We ran HSE on trigonal Pb<sub>2</sub>CaRa<sub>3</sub>O<sub>6</sub> (P-3m1) and found that its calculated smallest valence-to-conduction band separation at the same k-point is 3.47 eV, its calculated fundamental gap including spin–orbit effects is 3.09 eV and its calculated spin-orbit-corrected direct band-gap energy is 3.34 eV.
We ran r²SCAN on monoclinic lanthanum magnesium borate (P2<sub>1</sub>/c) and found that its V<sub>zz</sub> at the La nucleus is -14.7 ×10²¹ V/m², its La-site field-gradient asymmetry parameter is 0.44, its magnitude of e²qQ/h at the La site is 73.2 MHz, its highest La NQR frequency is 15.4 MHz, its V<sub>zz</sub> at the Mg nucleus is 1.93 ×10²¹ V/m² and its Mg-site field-gradient asymmetry parameter is 0.41.
When orthorhombic Fe<sub>2</sub>ScO<sub>5</sub>B (Pbam) is calculated with r2SCAN+U, the V<sub>zz</sub> at the Sc nucleus is 2.83 ×10²¹ V/m², the Sc-site field-gradient asymmetry parameter is 0.63, the magnitude of e²qQ/h at the Sc site is 15.1 MHz, the highest Sc NQR frequency is 3.10 MHz, the V<sub>zz</sub> at the B nucleus is 2.67 ×10²¹ V/m² and the B-site field-gradient asymmetry parameter is 0.04.
We ran r²SCAN on RbV2AsO8 (P-3) and found that its V–O nearest-neighbor distance is 1.61 Å, its As–O nearest-neighbor distance is 1.82 Å and its Rb–O nearest-neighbor distance is 3.05 Å.
We ran r²SCAN on hexagonal Ga<sub>2</sub>Pt<sub>3</sub> (P6<sub>3</sub>/mmc) and found that its real part of the dielectric constant at a wavelength of 633 nm is 8.5 and its ε″(633 nm) is 24.
We ran r²SCAN on Sc2Al3Ge (R-3m) and found that its heat of formation is -0.52 eV atom⁻¹.
When monoclinic CuPt<sub>5</sub>Y<sub>4</sub> (C2/m) is calculated with r²SCAN, the spectral reflectance R(λ) at 450 nm is 50 %, the spectral reflectance R(λ) at 550 nm is 46 %, the spectral reflectance R(λ) at 633 nm is 47 % and the spectral reflectance R(λ) at 650 nm is 48 %.
When monoclinic IrSrF<sub>5</sub> (C2/c) is calculated with r²SCAN, the D<sub>calc</sub> is 5.32 g/cm^3.
When tetragonal Sn<sub>2</sub>ZnBeAs<sub>4</sub> (I-4) is calculated with r²SCAN, the V<sub>zz</sub> at the Be nucleus is -0.026 ×10²¹ V/m², the Be-site field-gradient asymmetry parameter is 0.00, the magnitude of e²qQ/h at the Be site is 0.033 MHz, the highest Be NQR frequency is 0.017 MHz, the V<sub>zz</sub> at the Zn nucleus is -0.95 ×10²¹ V/m² and the Zn-site field-gradient asymmetry parameter is 0.00.
We ran r²SCAN on monoclinic ordered ScZr<sub>0.5</sub>Ti<sub>0.5</sub>N<sub>2</sub> (P2/m) and found that its mean Bader effective charge Q<sub>B</sub> of Sc is 1.80 e, its mean Bader effective charge Q<sub>B</sub> of Zr is 2.13 e, its mean Bader effective charge Q<sub>B</sub> of Ti is 1.86 e and its mean Bader effective charge Q<sub>B</sub> of N is -1.90 e.
When rhombohedral Cl6 K4 Zn1 (R-3c) is calculated with r2SCAN+rVV10, the hole effective mass in the ab plane is 6.0 m0 and the hole effective mass along c is 13 m0.
We ran HSE on triclinic AlAgSi<sub>3</sub>O<sub>8</sub> (P-1) and found that its calculated band gap is 4.85 eV.